Calculated properties

When K2P3 (Fddd) is calculated with DFT-HSE06, the computed widest DOS gap near the Fermi level E_F is 1.715 eV and the computed E_gap (HOMO-LUMO) is 1.715 eV.